Relaxed structures from a DFT study of an In vacancy near the interface of Al2O3 on As-terminated In0.5Ga0.5As(001)

They can include metastable forms and reference structures, such as a clean host or a free molecule. Learned potentials proposed many of the starting structures, and made any amorphous part.

A periodic cell (Al58As56Ga24H4In23O81, net moment 1 μB), relaxed in r2SCAN:
246
Lattice="11.849 0 0 0 11.7451 0 -0.5169 -0.4714 31.2563" pbc="T T T"
As 0.898 0.755 0.242
As 4.121 4.728 0.234
As 7.946 2.089 0.26
As 8.126 7.755 0.299
As 10.637 4.864 0.44
H 5.226 5.756 0.419
As 0.654 6.537 0.548
As 3.446 9.377 0.662
As 9.62 9.709 0.699
In 11.777 2.776 1.608
In 5.781 8.75 1.578
Ga 2.62 11.493 1.634
In 5.713 2.953 1.719
Ga 8.547 0.033 1.792
Ga 2.595 5.729 1.942
Ga 8.997 5.956 1.917
In 11.687 8.624 2.006
As 4.071 1.341 3.028
As 10.079 1.417 3.174
As 7.356 4.45 3.162
As 4.152 7.229 3.194
As 7.262 10.191 3.224
As 1.42 4.112 3.338
As 1.367 10.219 3.379
As 10.159 7.228 3.616
In 5.635 -0.049 4.616
Ga 8.666 2.867 4.633
In 5.642 5.744 4.725
Ga 2.789 8.693 4.69
In 11.674 0.06 4.829
Ga 2.767 2.671 4.769
Ga 8.688 8.787 4.778
In 11.718 5.521 4.925
As 7.264 1.397 6.08
As 7.272 7.262 6.114
As 4.097 10.231 6.138
As 4.079 4.262 6.23
As 1.43 7.221 6.183
As 10.027 10.274 6.202
As 10.001 4.11 6.333
As 1.274 1.614 6.384
Ga 2.675 -0.017 7.543
Ga 8.734 0.086 7.621
In 5.724 2.83 7.645
Ga 8.588 5.734 7.558
In 11.659 8.743 7.585
In 5.813 8.864 7.558
Ga 2.86 5.904 7.664
As 10.2 1.715 8.744
As 4.299 7.338 9.016
As 9.9 7.322 8.968
As 4.061 1.411 9.103
As 7.283 4.32 9.116
As 1.405 10.207 9.059
As 7.343 10.339 9.058
As 1.635 4.899 9.658
In 11.606 0.094 10.307
Ga 8.701 2.729 10.389
Ga 2.822 8.679 10.413
In 11.122 5.648 10.466
Ga 8.626 8.803 10.506
In 5.676 -0.071 10.559
In 5.707 5.793 10.577
Ga 2.839 2.905 10.672
As 1.565 6.78 11.565
As 10.136 10.239 11.87
As 7.392 1.348 11.972
As 1.364 1.407 11.952
As 7.323 7.269 11.996
As 4.163 10.053 11.954
As 9.918 4.09 12.096
As 4.303 4.213 12.143
Ga 2.775 -0.156 13.238
In 11.628 8.606 13.303
Ga 8.797 -0.061 13.425
Ga 2.747 5.577 13.448
Ga 8.6 5.693 13.401
In -0.162 2.785 13.586
In 5.92 2.763 13.602
In 5.745 8.657 13.562
As 4.151 1.209 14.745
As 1.431 10.137 14.676
As 10.016 7.101 14.781
As 3.995 7.11 14.869
As 7.438 10.26 14.854
As 10.118 1.323 15.11
As 1.406 4.221 15.116
As 7.339 4.409 15.103
Ga 8.802 8.746 16.248
Ga 2.853 8.833 16.221
In 5.635 -0.23 16.342
Ga 2.792 2.469 16.374
In 11.548 5.765 16.45
Ga 8.72 2.907 16.494
In 5.479 5.708 16.538
In -0.117 11.434 16.508
As 6.585 7.941 17.473
As 0.757 7.963 17.465
As 2.094 0.488 17.689
As 4.546 3.518 17.707
H 8.412 0.302 17.753
As 7.309 1.345 17.774
As 4.659 9.566 17.809
As 10.63 9.429 17.879
As 10 4.514 18.238
H 1.085 7.675 18.917
Al 3.011 3.948 19.407
O 9.632 -0.249 19.739
O 1.411 4.667 19.747
O 6.88 5.895 19.814
O -0.004 1.961 19.92
Al -0.157 3.749 19.86
Al 6.917 7.844 19.882
Al 1.561 1.027 19.994
Al 8.636 5.71 19.969
Al 7.453 1.742 20.208
O 6.947 9.621 20.163
O 4.55 0.327 20.315
O 8.776 7.487 20.389
Al 10.41 1.058 20.493
O 9.126 2.334 20.523
O 2.754 2.437 20.462
O 3.822 5.155 20.542
Al 8.353 10.664 20.502
O 6.065 2.77 20.718
Al 5.664 10.825 20.669
Al 4.46 1.939 20.767
Al 5.472 5.749 20.861
O 7.159 0.16 20.978
Al 2.136 5.836 21.031
O 5.453 7.52 21.069
O 1.133 -0.123 21.233
O 2.641 7.515 21.404
O 11.155 3.853 21.592
O 8.742 4.963 21.603
O 0.387 6.392 21.591
Al 9.849 8.24 21.656
O -0.301 8.895 21.828
O 9.133 9.867 21.875
Al 9.329 3.324 22.019
Al 4.149 8.316 22.014
O 4.757 10.031 22.038
O 10.508 0.761 22.278
Al 0.656 10.412 22.347
O 6.228 5.129 22.392
Al 1.088 7.86 22.376
O 4.348 2.672 22.483
Al 6.147 3.328 22.46
O 1.985 4.779 22.509
O 7.78 2.565 22.647
Al 0.176 4.999 22.628
Al 2.718 3.263 22.9
Al 7.912 5.9 22.921
O 9.286 7.161 22.985
O 1.942 9.41 23.018
Al 9.734 10.85 23.215
Al 11.408 1.861 23.35
O 1.242 2.44 23.359
Al 4.793 10.979 23.599
O 5.883 0.761 23.732
O 10.093 3.015 23.683
O 4.105 7.719 23.721
O 11.412 10.728 23.805
O 8.475 0.026 24.013
Al 7.472 1.481 24.012
O 3.536 0.516 24.146
O 1.233 7.314 24.079
O 7.085 7.076 24.213
O 6.081 3.161 24.306
O 11.443 5.178 24.319
O 8.295 4.858 24.39
O 6.141 10.032 24.396
Al 4.639 1.932 24.474
O 9.061 9.441 24.527
Al 8.808 7.718 24.621
Al 2.579 8.577 24.564
O 3.235 3.31 24.674
Al 5.396 7.191 24.793
Al 9.948 4.31 24.914
O 3.769 9.966 24.861
O -0.061 1.384 25.028
Al 7.73 10.454 24.984
Al 6.669 4.615 25.125
Al 1.487 2.365 25.271
O 5.117 5.488 25.288
Al 0.806 6.114 25.316
Al -0.151 -0.312 25.401
Al 3.018 -0.308 25.695
O 7.888 1.665 25.808
Al 3.609 4.631 25.86
O 2.454 5.888 25.945
O 1.347 10.729 25.934
O 9.566 6.959 25.957
Al 5.33 9.848 26.014
O 2.455 1.289 26.313
O 4.942 1.96 26.286
O 0.951 3.658 26.284
O 5.334 8.089 26.329
O 2.232 8.427 26.324
O 10.297 0.015 26.487
O 9.848 3.457 26.455
Al 9.525 1.659 26.603
O 7.124 10.249 26.618
Al 6.557 2.313 26.795
O 6.809 4.079 26.771
O 0.285 6.718 26.897
O 4.416 11.103 26.897
Al 10.572 7.538 27.259
O 11.137 9.24 27.272
Al 1.132 9.544 27.35
O 3.507 3.851 27.483
Al 2.125 6.969 27.493
Al 3.491 2.03 27.574
Al 1.086 3.652 28.019
Al 10.62 10.812 28.007
Al 5.197 7.609 28.065
O 3.826 6.51 28.247
Al 9.683 3.697 28.314
Al 7.695 10.002 28.288
O 9.379 1.919 28.372
Al 6.749 4.841 28.369
O 8.415 8.446 28.383
O 0.462 11.123 28.378
O 6.901 2.003 28.453
O 6.581 6.576 28.451
O 1.85 2.127 28.645
O 11.337 4.089 28.724
O 1.661 5.296 28.722
O 1.766 8.437 28.669
O 9.05 11.101 28.749
Al 4.746 11.207 28.67
O 8.458 4.902 28.775
O 4.689 9.145 28.799
O 4.456 1.328 28.924
O 10.341 6.742 28.851
Al 3.61 4.887 29.012
O 6.542 11.15 29.035
Al 8.442 6.85 29.134
Al 8.004 0.794 29.24
O 5.421 4.086 29.237
O 2.965 11.032 29.193
Al 1.538 0.451 29.376
Al -0.11 5.713 29.415
Al 3.044 9.27 29.605
Al 5.672 2.345 29.734
H 9.589 9.408 30.54

A periodic cell (Al58As56Ga24H4In23O81, net moment 1 μB), relaxed in r2SCAN:
246
Lattice="11.849 0 0 0 11.7451 0 -0.5169 -0.4714 31.2563" pbc="T T T"
As 0.917 0.693 0.22
As 4.133 4.729 0.173
As 7.955 2.043 0.265
As 8.121 7.671 0.324
As 10.641 4.766 0.434
H 5.3 5.678 0.39
As 0.628 6.452 0.579
As 3.426 9.275 0.631
As 9.663 9.554 0.849
In 11.801 2.694 1.582
In 5.59 2.819 1.592
In 5.764 8.707 1.594
Ga 2.572 11.358 1.629
Ga 8.577 -0.022 1.793
Ga 8.897 5.793 1.84
Ga 2.665 5.725 1.898
In 11.667 8.388 2.232
As 4.087 1.18 3.019
As 7.198 4.356 2.994
As 10.105 1.392 3.16
As 1.605 3.972 3.221
As 4.174 7.209 3.22
As 7.263 10.159 3.223
As 1.337 10.137 3.448
As 9.858 6.864 3.833
Ga 8.616 2.919 4.435
In 5.751 -0.021 4.682
In 5.698 5.716 4.705
Ga 2.875 8.71 4.738
Ga 2.914 2.605 4.762
In 11.633 0.03 4.875
In 0.397 5.469 4.911
Ga 8.574 8.765 4.858
As 9.815 4.907 5.564
As 7.415 1.458 6.08
As 4.187 4.207 6.169
As 7.111 7.346 6.209
As 10.02 10.214 6.215
As 4.128 10.289 6.167
As 1.579 7.274 6.277
As 1.364 1.561 6.367
Ga 8.593 5.962 7.59
In 11.668 8.728 7.635
Ga 2.737 -0.035 7.661
Ga 8.786 0.044 7.691
In 5.802 2.809 7.651
Ga 2.827 5.649 7.706
In 5.636 8.847 7.745
As 10.289 1.659 8.742
As 1.325 4.053 8.808
As 7.406 4.336 9.043
As 4.208 1.331 9.12
As 4.14 7.205 9.106
As 10.077 7.237 9.081
As 1.418 10.192 9.106
As 7.384 10.252 9.08
In 11.588 0.064 10.375
Ga 8.843 2.774 10.388
Ga 2.764 2.863 10.441
In 11.666 5.578 10.398
Ga 2.75 8.644 10.547
In 5.801 -0.11 10.633
In 5.768 5.765 10.557
Ga 8.729 8.764 10.553
As 1.403 1.41 11.925
As 1.342 7.124 11.916
As 7.426 1.463 11.969
As 10.091 4.206 11.99
As 4.142 4.267 11.994
As 7.349 7.265 11.99
As 4.189 10.068 11.975
As 10.135 10.261 11.957
Ga 2.791 -0.122 13.256
Ga 8.79 0.014 13.433
Ga 2.692 5.69 13.429
Ga 8.699 5.727 13.362
In -0.181 8.678 13.412
In -0.137 2.809 13.546
In 5.815 2.867 13.499
In 5.768 8.662 13.574
As 4.156 1.27 14.745
As 10 7.169 14.826
As 1.446 10.25 14.762
As 7.444 10.299 14.849
As 4.022 7.126 14.897
As 7.342 4.439 15.015
As 10.155 1.364 15.107
As 1.41 4.265 15.1
Ga 2.869 8.874 16.235
In 5.643 -0.186 16.323
Ga 8.805 8.8 16.276
Ga 2.803 2.542 16.373
Ga 8.717 2.943 16.427
In 11.549 5.806 16.444
In 5.539 5.735 16.543
In -0.073 -0.227 16.567
As 0.775 7.994 17.471
As 6.605 7.988 17.487
H 8.436 0.342 17.713
As 7.331 1.382 17.734
As 4.569 3.533 17.739
As 2.133 0.602 17.754
As 4.689 9.621 17.832
As 10.659 9.479 17.896
As 10.001 4.535 18.221
H 1.104 7.703 18.923
Al 3.015 3.968 19.424
O 9.615 -0.232 19.732
O 1.414 4.681 19.745
Al -0.163 3.766 19.844
O 6.888 5.907 19.813
O 0 1.978 19.949
Al 6.926 7.855 19.887
Al 8.646 5.722 19.959
Al 1.577 1.07 20.055
Al 7.467 1.758 20.161
O 6.946 9.626 20.178
O 4.52 0.365 20.319
O 8.782 7.497 20.395
Al 10.407 1.066 20.485
O 9.134 2.347 20.512
Al 8.339 10.681 20.502
O 2.748 2.512 20.64
O 3.828 5.173 20.556
Al 5.634 10.836 20.611
O 6.105 2.806 20.704
Al 4.501 1.981 20.754
O 7.134 0.183 20.931
Al 5.485 5.757 20.864
Al 2.138 5.852 21.035
O 5.463 7.526 21.074
O 1.146 -0.101 21.265
O 2.645 7.531 21.405
O 11.15 3.879 21.577
O 8.749 4.974 21.595
O 0.393 6.408 21.592
Al 9.852 8.258 21.653
O -0.299 8.911 21.837
O 9.132 9.884 21.872
Al 9.342 3.336 22.005
Al 4.158 8.328 22.003
O 4.754 10.046 22.014
O 10.502 0.753 22.269
O 6.247 5.142 22.399
Al 1.09 7.872 22.376
Al 0.662 10.422 22.357
O 4.416 2.669 22.496
Al 6.186 3.34 22.456
O 1.986 4.771 22.496
Al 0.185 5.004 22.616
O 7.806 2.571 22.65
Al 2.712 3.205 22.735
Al 7.932 5.911 22.913
O 9.297 7.175 22.988
O 1.944 9.418 23.025
Al 9.744 10.866 23.206
Al 11.416 1.848 23.334
O 1.247 2.417 23.312
Al 4.811 10.988 23.576
O 5.902 0.76 23.739
O 10.112 3.012 23.667
O 4.115 7.729 23.712
O 11.419 10.746 23.81
O 8.488 0.034 24.017
Al 7.484 1.489 24.01
O 3.547 0.521 24.119
O 1.245 7.314 24.077
O 7.097 7.071 24.224
O 6.118 3.164 24.311
O -0.399 5.183 24.31
Al 4.644 1.953 24.429
O 8.322 4.868 24.384
O 6.153 10.03 24.383
O 9.073 9.447 24.527
O 3.224 3.302 24.616
Al 8.817 7.726 24.624
Al 2.593 8.581 24.552
Al 5.402 7.19 24.782
O 3.782 9.974 24.848
Al 9.966 4.299 24.894
O -0.045 1.407 25.022
Al 7.739 10.457 24.976
Al 6.689 4.634 25.107
Al 1.525 2.39 25.214
O 5.124 5.486 25.272
Al 0.826 6.099 25.303
Al -0.131 -0.286 25.398
Al 3.029 -0.296 25.668
O 7.906 1.667 25.808
Al 3.608 4.617 25.803
O 2.477 5.897 25.934
O 1.36 10.739 25.928
O 9.559 6.983 25.979
Al 5.335 9.851 25.994
O 2.461 1.3 26.286
O 4.947 1.977 26.262
O 0.975 3.676 26.252
O 5.342 8.092 26.319
O 2.246 8.439 26.313
O 9.867 3.459 26.446
O 10.319 0.023 26.49
Al 9.543 1.662 26.592
O 7.135 10.243 26.614
Al 6.565 2.328 26.767
O 6.833 4.093 26.756
O 0.306 6.711 26.887
O 4.423 11.107 26.885
Al 10.603 7.536 27.252
O 11.151 9.239 27.278
Al 1.145 9.552 27.334
Al 3.504 2.036 27.535
O 3.507 3.857 27.451
Al 2.147 6.983 27.466
Al 1.101 3.655 27.988
Al 10.634 10.814 28.005
Al 5.215 7.614 28.052
O 3.837 6.524 28.237
Al 9.698 3.701 28.296
Al 7.7 10.012 28.288
O 9.391 1.924 28.366
O 6.912 2.013 28.434
Al 6.766 4.842 28.352
O 0.48 11.125 28.37
O 6.594 6.576 28.45
O 8.399 8.46 28.455
O 1.856 2.128 28.628
O 11.352 4.095 28.707
O 1.671 5.298 28.72
O 1.777 8.442 28.653
Al 4.757 11.212 28.651
O 8.474 4.904 28.774
O 4.708 9.148 28.797
O 9.064 11.101 28.752
O 4.459 1.333 28.896
O 10.36 6.748 28.852
Al 3.618 4.894 28.968
O 6.55 11.169 29.025
Al 8.451 6.843 29.132
Al 8.019 0.801 29.217
O 5.432 4.086 29.21
O 2.988 11.032 29.206
Al 1.561 0.451 29.355
Al -0.089 5.717 29.395
Al 3.058 9.265 29.589
Al 5.675 2.347 29.696
H 9.821 9.174 30.754

A periodic cell (Al58As56Ga24H4In23O81, net moment 1 μB), relaxed in r2SCAN:
246
Lattice="11.849 0 0 0 11.7451 0 -0.5169 -0.4714 31.2563" pbc="T T T"
As 0.906 0.697 0.229
As 4.129 4.665 0.237
As 7.955 2.032 0.263
As 8.147 7.671 0.322
As 10.659 4.787 0.435
H 5.222 5.703 0.445
As 0.662 6.468 0.554
As 3.454 9.302 0.65
As 9.642 9.618 0.74
In 11.796 2.703 1.607
In 5.789 8.671 1.577
Ga 2.621 11.419 1.612
In 5.742 2.893 1.721
Ga 8.546 11.696 1.79
Ga 9.027 5.859 1.926
Ga 2.602 5.657 1.956
In 11.676 8.496 2.084
As 4.09 1.252 3.002
As 10.082 1.348 3.166
As 7.412 4.362 3.187
As 4.176 7.148 3.203
As 7.274 10.095 3.232
As 1.411 4.038 3.358
As 1.399 10.129 3.379
As 10.151 7.07 3.7
In 5.612 11.575 4.601
Ga 2.872 2.662 4.72
Ga 8.666 2.737 4.678
In 5.725 5.694 4.72
Ga 2.787 8.577 4.713
In 11.635 -0.059 4.788
Ga 8.68 8.688 4.819
In 11.728 5.362 5.053
As 7.209 1.299 6.054
As 4.112 10.107 6.149
As 4.164 4.207 6.163
As 1.437 7.121 6.213
As 7.303 7.173 6.202
As 10.028 10.195 6.211
As 1.427 1.409 6.272
As 9.987 3.868 6.529
Ga 8.666 0.003 7.567
In 5.733 2.768 7.644
In 11.642 8.644 7.6
Ga 2.784 11.612 7.628
Ga 2.764 5.635 7.671
Ga 8.639 5.684 7.696
In 5.746 8.706 7.669
As 10.101 1.761 8.614
As 1.303 4.022 8.794
As 1.382 10.161 9.046
As 4.157 1.296 9.119
As 7.201 4.334 9.142
As 4.094 7.219 9.05
As 10.051 7.176 9.083
As 7.373 10.224 9.061
In -0.167 0.113 10.315
Ga 2.753 2.89 10.425
Ga 8.72 2.869 10.394
In -0.148 5.576 10.382
Ga 2.733 8.653 10.525
Ga 8.725 8.743 10.518
In 5.777 -0.128 10.599
In 5.637 5.832 10.616
As 7.402 1.444 11.948
As 1.389 1.466 11.926
As 1.335 7.14 11.909
As 10.115 10.326 11.867
As 10.072 4.234 11.965
As 4.091 4.272 12.031
As 7.319 7.289 11.982
As 4.163 10.074 11.96
Ga 2.772 -0.118 13.243
Ga 8.678 5.746 13.342
Ga 8.782 0.026 13.415
Ga 2.649 5.702 13.448
In -0.189 8.725 13.355
In -0.188 2.835 13.546
In 5.809 2.881 13.486
In 5.748 8.682 13.572
As 4.136 1.29 14.725
As 1.418 10.273 14.747
As 9.982 7.213 14.783
As 7.426 10.323 14.835
As 3.998 7.144 14.889
As 7.333 4.456 15.004
As 10.128 1.375 15.103
As 1.366 4.282 15.103
Ga 2.851 8.895 16.22
In 5.624 -0.161 16.317
Ga 8.783 8.819 16.259
Ga 2.784 2.563 16.363
Ga 8.698 2.96 16.43
In 11.513 5.841 16.429
In 5.522 5.755 16.527
In -0.089 -0.205 16.56
As 0.755 8.018 17.457
As 6.595 8.002 17.478
H 8.417 0.357 17.709
As 2.121 0.611 17.737
As 7.313 1.4 17.74
As 4.555 3.56 17.712
As 4.673 9.636 17.812
As 10.637 9.5 17.878
As 9.994 4.551 18.218
H 1.081 7.722 18.908
Al 3.016 3.974 19.42
O 9.614 -0.217 19.729
O 1.414 4.689 19.745
Al -0.163 3.779 19.845
O 6.884 5.918 19.808
O -0.002 1.989 19.944
Al 6.922 7.865 19.884
Al 1.574 1.078 20.045
Al 8.64 5.731 19.963
Al 7.462 1.768 20.172
O 6.945 9.638 20.173
O 4.524 0.363 20.319
O 8.779 7.507 20.392
Al 10.406 1.079 20.486
O 9.13 2.36 20.511
Al 8.343 10.689 20.5
O 2.754 2.508 20.6
O 3.828 5.178 20.552
Al 5.642 10.844 20.631
O 6.089 2.807 20.708
Al 4.49 1.973 20.772
O 7.14 0.19 20.94
Al 5.482 5.766 20.863
Al 2.139 5.857 21.036
O 5.46 7.535 21.071
O 1.146 -0.096 21.256
O 2.645 7.535 21.407
O 11.148 3.89 21.577
O 8.742 4.981 21.598
O 0.393 6.412 21.595
Al 9.851 8.262 21.654
O -0.297 8.915 21.834
O 9.135 9.891 21.869
Al 9.339 3.345 22.009
Al 4.156 8.332 22.009
O 4.755 10.049 22.022
O 10.504 0.766 22.269
O 6.241 5.148 22.397
Al 1.091 7.876 22.381
Al 0.665 10.428 22.353
O 4.402 2.674 22.501
Al 6.178 3.347 22.459
O 1.987 4.781 22.501
O 7.8 2.576 22.648
Al 0.184 5.011 22.622
Al 2.716 3.229 22.785
Al 7.926 5.916 22.921
O 9.296 7.179 22.986
O 1.944 9.421 23.027
Al 9.743 10.871 23.206
Al 11.415 1.857 23.34
O 1.247 2.43 23.323
Al 4.808 10.988 23.586
O 5.898 0.764 23.735
O 10.11 3.022 23.67
O 4.116 7.729 23.716
O 11.421 10.752 23.805
O 8.485 0.039 24.014
Al 7.48 1.495 24.012
O 3.545 0.522 24.128
O 1.245 7.318 24.082
O 7.098 7.082 24.222
O 6.114 3.165 24.312
O -0.396 5.186 24.317
Al 4.645 1.948 24.443
O 8.315 4.87 24.39
O 6.152 10.034 24.387
O 9.074 9.453 24.523
O 3.229 3.307 24.633
Al 8.822 7.731 24.624
Al 2.592 8.583 24.56
Al 5.404 7.191 24.788
Al 9.964 4.308 24.904
O 3.782 9.973 24.854
O -0.043 1.404 25.024
Al 7.738 10.462 24.976
Al 6.688 4.626 25.122
Al 1.521 2.385 25.23
O 5.128 5.486 25.278
Al 0.828 6.104 25.312
Al -0.131 -0.29 25.399
Al 3.029 -0.299 25.679
O 7.9 1.666 25.813
Al 3.615 4.619 25.827
O 2.48 5.896 25.941
O 1.36 10.734 25.93
O 9.574 6.978 25.968
Al 5.337 9.85 26.002
O 2.463 1.298 26.295
O 4.949 1.968 26.269
O 0.977 3.673 26.262
O 5.341 8.09 26.326
O 2.249 8.435 26.322
O 9.863 3.457 26.449
O 10.318 0.022 26.488
Al 9.538 1.66 26.597
O 7.136 10.242 26.612
Al 6.563 2.32 26.785
O 6.822 4.086 26.769
O 0.309 6.709 26.898
O 4.423 11.104 26.892
Al 10.601 7.533 27.258
O 11.152 9.236 27.279
Al 1.147 9.548 27.343
O 3.519 3.851 27.466
Al 2.15 6.976 27.481
Al 3.505 2.03 27.551
Al 1.104 3.647 27.998
Al 10.635 10.812 28.003
Al 5.214 7.608 28.061
Al 9.697 3.696 28.306
O 3.84 6.513 28.255
Al 7.704 10.003 28.285
O 9.387 1.919 28.368
Al 6.761 4.836 28.369
O 8.408 8.448 28.426
O 0.48 11.122 28.372
O 6.908 2.014 28.451
O 6.594 6.571 28.452
O 1.86 2.122 28.635
O 11.354 4.087 28.707
O 1.682 5.284 28.724
O 1.78 8.437 28.663
O 9.063 11.098 28.746
Al 4.757 11.206 28.66
O 8.471 4.897 28.777
O 4.707 9.145 28.8
O 4.463 1.328 28.91
O 10.36 6.737 28.852
Al 3.621 4.88 28.998
O 6.553 11.16 29.022
Al 8.455 6.838 29.134
Al 8.013 0.793 29.222
O 5.428 4.086 29.239
O 2.985 11.027 29.208
Al 1.557 0.447 29.366
Al -0.085 5.706 29.4
Al 3.061 9.261 29.601
Al 5.674 2.341 29.726
H 9.652 9.307 30.593

A periodic cell (Al58As56Ga24H4In23O81, charge +1), relaxed in r2SCAN:
246
Lattice="11.849 0 0 0 11.7451 0 -0.5169 -0.4714 31.2563" pbc="T T T"
As 0.9 0.708 0.239
As 7.955 2.041 0.269
As 4.134 4.694 0.254
As 8.147 7.684 0.329
As 10.674 4.833 0.45
H 5.23 5.731 0.455
As 0.673 6.51 0.559
As 3.441 9.33 0.677
As 9.638 9.635 0.744
In 11.802 2.726 1.604
In 5.793 8.693 1.577
Ga 2.623 11.463 1.635
In 5.739 2.92 1.714
Ga 8.545 -0.027 1.783
Ga 9.032 5.888 1.94
Ga 2.602 5.686 1.958
In 11.684 8.542 2.091
As 4.089 1.284 3.025
As 10.089 1.37 3.164
As 7.42 4.378 3.18
As 4.174 7.177 3.205
As 7.272 10.122 3.232
As 1.415 4.06 3.359
As 1.408 10.175 3.405
As 10.157 7.107 3.706
In 5.614 11.595 4.607
Ga 2.868 2.697 4.743
Ga 8.667 2.754 4.673
In 5.748 5.726 4.705
Ga 2.791 8.601 4.727
In 11.644 0.008 4.821
Ga 8.687 8.727 4.814
In 11.731 5.391 5.038
As 7.215 1.315 6.052
As 4.194 4.234 6.152
As 1.441 7.136 6.21
As 7.307 7.209 6.19
As 4.106 10.141 6.157
As 10.04 10.227 6.21
As 1.426 1.48 6.346
As 9.995 3.885 6.513
Ga 8.67 0.018 7.571
In 5.742 2.781 7.646
Ga 2.796 5.656 7.644
In 11.654 8.666 7.593
Ga 2.789 -0.111 7.656
Ga 8.637 5.696 7.673
In 5.747 8.726 7.668
As 10.105 1.774 8.613
As 1.35 4.028 8.775
As 4.109 7.225 9.046
As 4.186 1.298 9.127
As 7.215 4.345 9.131
As 10.054 7.185 9.052
As 1.39 10.167 9.051
As 7.385 10.227 9.055
In -0.165 0.115 10.316
Ga 2.776 2.88 10.43
Ga 8.718 2.877 10.397
In 11.662 5.576 10.374
Ga 2.74 8.652 10.52
Ga 8.734 8.741 10.514
In 5.797 -0.136 10.61
In 5.65 5.838 10.616
As 7.417 1.439 11.946
As 1.397 1.464 11.918
As 1.349 7.113 11.879
As 10.12 10.321 11.856
As 10.08 4.221 11.963
As 4.108 4.273 12.024
As 7.337 7.286 11.977
As 4.175 10.064 11.95
Ga 2.784 -0.123 13.231
Ga 8.685 5.742 13.349
In -0.191 8.707 13.338
Ga 8.794 0.022 13.417
Ga 2.651 5.689 13.446
In 5.82 2.875 13.486
In -0.177 2.827 13.55
In 5.758 8.678 13.571
As 4.149 1.277 14.713
As 1.433 10.247 14.716
As 9.999 7.201 14.779
As 7.439 10.315 14.828
As 4.01 7.133 14.866
As 7.348 4.444 14.999
As 10.133 1.367 15.098
As 1.374 4.274 15.097
Ga 2.865 8.883 16.202
In 5.632 -0.169 16.318
Ga 8.785 8.806 16.254
Ga 2.795 2.549 16.35
Ga 8.706 2.952 16.443
In 11.524 5.828 16.436
In -0.09 -0.226 16.539
In 5.525 5.746 16.513
As 0.769 8.011 17.442
As 6.603 7.988 17.468
H 8.423 0.348 17.717
As 2.126 0.579 17.699
As 7.317 1.389 17.747
As 4.563 3.562 17.685
As 4.675 9.618 17.789
As 10.646 9.488 17.864
As 10.002 4.539 18.217
H 1.101 7.728 18.894
Al 3.028 3.963 19.405
O 9.63 -0.232 19.724
O 1.423 4.678 19.74
Al -0.149 3.765 19.846
O 6.887 5.912 19.803
O 0.005 1.976 19.923
Al 6.927 7.858 19.882
Al 1.579 1.058 20.012
Al 8.643 5.724 19.964
Al 7.459 1.759 20.189
O 6.952 9.633 20.164
O 4.546 0.338 20.319
O 8.785 7.499 20.387
Al 10.414 1.071 20.483
O 9.133 2.35 20.508
O 2.771 2.47 20.505
O 3.835 5.165 20.544
Al 8.358 10.678 20.496
O 6.073 2.786 20.714
Al 5.667 10.836 20.663
Al 4.476 1.945 20.785
Al 5.484 5.759 20.86
O 7.162 0.178 20.957
Al 2.147 5.843 21.033
O 5.464 7.53 21.067
O 1.153 -0.11 21.235
O 2.653 7.521 21.41
O 11.158 3.872 21.577
O 8.748 4.973 21.596
O 0.399 6.402 21.592
Al 9.859 8.25 21.654
O -0.29 8.904 21.83
O 9.143 9.878 21.867
Al 9.341 3.335 22.007
Al 4.162 8.322 22.015
O 4.768 10.037 22.037
O 10.513 0.765 22.266
Al 0.674 10.42 22.342
O 6.241 5.139 22.392
Al 1.098 7.866 22.381
O 4.374 2.67 22.5
Al 6.166 3.338 22.46
O 1.991 4.777 22.506
O 7.795 2.572 22.643
Al 0.184 5.005 22.622
Al 2.724 3.253 22.872
Al 7.926 5.907 22.92
O 9.299 7.168 22.986
O 1.952 9.414 23.025
Al 9.748 10.858 23.205
Al 11.417 1.856 23.344
O 1.253 2.428 23.353
Al 4.809 10.981 23.598
O 5.899 0.762 23.73
O 10.108 3.019 23.67
O 4.12 7.722 23.724
O 11.428 10.745 23.798
O 8.491 0.03 24.012
Al 7.487 1.484 24.005
O 3.55 0.515 24.145
O 1.248 7.313 24.085
O 7.101 7.077 24.223
O 6.103 3.164 24.311
O -0.391 5.178 24.32
O 8.313 4.863 24.391
O 6.156 10.035 24.4
Al 4.652 1.936 24.46
O 9.079 9.445 24.525
Al 8.825 7.723 24.624
Al 2.594 8.578 24.563
O 3.24 3.308 24.666
Al 5.41 7.19 24.797
Al 9.964 4.306 24.903
O 3.784 9.966 24.863
O -0.06 1.396 25.034
Al 7.747 10.457 24.984
Al 6.687 4.619 25.126
Al 1.503 2.369 25.261
O 5.132 5.487 25.293
Al 0.827 6.103 25.317
Al -0.136 -0.305 25.396
Al 3.029 -0.309 25.691
O 7.906 1.662 25.806
Al 3.625 4.623 25.851
O 1.356 10.729 25.937
O 2.477 5.888 25.953
O 9.576 6.97 25.97
Al 5.343 9.847 26.013
O 2.462 1.287 26.311
O 4.956 1.955 26.281
O 0.97 3.66 26.286
O 5.346 8.088 26.338
O 2.247 8.429 26.326
O 9.864 3.454 26.448
O 10.314 0.005 26.489
Al 9.547 1.652 26.589
O 7.143 10.242 26.622
Al 6.572 2.31 26.785
O 6.823 4.077 26.774
O 0.31 6.7 26.909
O 4.422 11.093 26.907
Al 10.602 7.526 27.261
O 11.153 9.228 27.285
Al 1.145 9.542 27.349
O 3.526 3.844 27.481
Al 2.151 6.975 27.484
Al 3.509 2.023 27.561
Al 1.099 3.637 28.019
Al 10.635 10.804 28.006
Al 5.215 7.603 28.072
Al 9.696 3.691 28.295
O 3.838 6.507 28.262
Al 7.705 9.999 28.293
O 9.391 1.912 28.363
Al 6.759 4.825 28.375
O 8.402 8.442 28.437
O 0.479 11.114 28.384
O 6.914 2.007 28.453
O 6.593 6.561 28.465
O 1.863 2.115 28.651
O 11.347 4.082 28.723
O 1.682 5.27 28.744
O 1.782 8.432 28.672
Al 4.759 11.198 28.673
O 8.471 4.888 28.783
O 4.706 9.136 28.822
O 9.068 11.092 28.758
O 4.465 1.32 28.922
O 10.356 6.733 28.856
Al 3.617 4.877 29.007
O 6.556 11.155 29.035
Al 8.452 6.829 29.132
Al 8.02 0.789 29.221
O 2.984 11.023 29.224
O 5.429 4.077 29.254
Al 1.557 0.44 29.371
Al -0.087 5.705 29.402
Al 3.057 9.258 29.612
Al 5.681 2.332 29.723
H 9.649 9.319 30.597
